At the r²SCAN level, CsCeCdSe3 [Cmcm] shows a magnetic moment per atom of 0.00 μB/atom.

According to r2SCAN+U+rVV10, hexagonal cesium manganese bromide [P63/mmc, #194] has a magnetic moment per atom of 0.00 μB/atom.